cubic VFeSb, (110) facet, 6.1 Å thick film | PBEsol (remark: doubtful) | mean distance to the nearest neighbour: 2.388 Å | distance between the film's outermost nuclei: 4.429 Å | shortest distance between two atoms: 2.268 Å
RbBSe3 (P21/c), (010) surface, 6.1 Å film | revPBE+D3(BJ) | electron affinity: 1.76 eV
Cs₂AgCuO₂ (C2/m, No. 12) | MACE-MPA-0 (machine-learned potential) | volume: 28.9 Å³/atom
cubic perovskite rubidium magnesium fluoride (Pm3̄m, No. 221), neutral vacancy on the F sublattice (V_F), 35-atom simulation cell | HSE06@PBE | theoretical widest gap near the Fermi level: 6.612 eV | theoretical gap between filled and empty levels: 1.523 eV | net spin moment of the cell: 1 μB | largest spin moment on one atom: 0.039 μB
CoPtGeSi (P2₁, No. 4) | PBE | formation energy: -0.24 eV/atom
reidite (zirconium silicate), (001) facet, 10.5 Å thick film | HSE06@PBE | electron affinity: 2.46 eV
Mg₃STe₂ (P3m1, No. 156), (112̄0) facet, 10.9 Å thick film | r²SCAN | electron affinity: 3.12 eV
SnPb3Se4 (Pm-3m) | WC (remark: doubtful: it includes the strain energy of another functional's geometry) | energy of mixing from PbSe and SnSe in the Fm-3m structure: 5.396 meV/atom
Zn3SSeTe (P3m1), Bi substituting for S (site 2 of 2), 1 in 6 | SevenNet-0 (machine-learned potential) | substitution energy: 2.17 eV
SnZnSe₂ (R3m, No. 160), 2D sheet, 1-layer-thick film | HSE06 (remark: doubtful) | ionization energy: 6.73 eV
VSnS₄, 2D sheet | PBE | density of states within about 0.4 eV of the Fermi level: 0.499 states/eV per atom | spin polarisation near the Fermi level: 54.14 % | largest spin moment on one atom: 0.780 μB
D022 VPt₃, (100) facet, 5.8 Å thick film | PBEsol | work function: 5.07 eV
W₂S₃Se (Pm, No. 6) | PBE+D3(BJ) | formation energy: -0.85 eV/atom
Ti₅C₂N₃ (C2/m, No. 12), B on the N site (B_N) (site 1 of 2), 16.7% B substitution | LDA | density of states within about 0.4 eV of the Fermi level: 0.310 states/eV per atom
HfRhSi (P6̄2m, No. 189) | PBE | density of states within about 0.4 eV of the Fermi level: 0.565 states/eV per atom
PdSb2 (C2/c), (001) surface, 15.0 Å film | HSE03 | theoretical band gap: 0.00 eV; vs observed: bulk PdSb2 (Pa-3): band gap 0 eV (a metal, no gap)
SnGe₃ (R3m, No. 160), neutral interstitial H (Hᵢ), Sn-rich limit, 28-atom supercell | PET-MAD-S 1.6 (machine-learned potential) | formation energy: 0.88 eV
BaSrZrTiO₆ (I4̄, No. 82) | r2SCAN+rVV10 (remark: doubtful: it includes the strain energy of another functional's geometry) | energy of mixing from BaSrZr2O6 and BaSrTi2O6 in the I-42m structure: 3.827 meV/atom
MgAs₂O₆ (P4₂/mnm, No. 136), (100) facet, 8.9 Å thick film | PBEsol | electron affinity: 6.47 eV
Nb₂TiMoS₈ (Pm, No. 6) | PET-MAD-S 1.6 (machine-learned potential) | elastic Debye temperature: 475.6 K
IrSnO₄ (Cmmm, No. 65), (100) facet, 13.3 Å thick film | SevenNet-l3i5 (machine-learned potential) | surface energy: 1.33 J/m2
TiSi (Cmmm) | PBEsol | density of states within about 0.4 eV of the Fermi level: 0.603 states/eV per atom
Zr2N (P42/mnm), (001) surface, 6.5 Å film | r²SCAN | density of states within about 0.2 eV of the Fermi level: 0.801 states/eV per atom
tungsten disulfide (P6₃/mmc, No. 194), Te on the S site (Te_S), site fraction 1/16 | GLLB-SC | theoretical widest gap near the Fermi level: 1.271 eV | theoretical gap between filled and empty levels: 1.271 eV; vs observed: undoped WS2 (2H, P63/mmc): band gap 1.35 eV (bulk)
WMo₃S₈ (Pm, No. 6), 2D sheet, 1-layer-thick film | PBE (remark: doubtful: it includes the strain energy of another functional's geometry) | formation energy: -0.92 eV/atom
VTaSe₄ (Cmmm, No. 65), (010) facet, 8.9 Å thick film | PBE | work function: 5.09 eV
Zr₈CN₇ (P1̄, No. 2), O on the N site (O_N) (site 2 of 4), site fraction 1/14 | PBEsol | density of states within about 0.4 eV of the Fermi level: 0.304 states/eV per atom
MgZnSe₂ (P3m1, No. 156), (112̄0) facet, 4.1 Å thick film | HSE06@PBE | ionization energy: 6.92 eV
In₂Ga₂MgCdO₈ (Pm, No. 6) | MACE-MPA-0+D3(BJ) (machine-learned potential) | formation energy: -1.97 eV/atom
ZnZr2 (I4/mmm), neutral N interstitial, 27-atom cell, Zn-rich | LDA | formation energy: -3.60 eV
AuCuSn₂ (R3, No. 146), Zn on the Au site (Zn_Au) (site 1 of 3), site fraction 1/6 | r2SCAN+rVV10 | density of states within about 0.4 eV of the Fermi level: 0.326 states/eV per atom
AuCdSb (F4̄3m, No. 216), neutral vacancy on the Sb sublattice (V_Sb), 24-atom supercell, referenced to the pure elements | PET-MAD-S 1.6 (machine-learned potential) | formation energy: 0.76 eV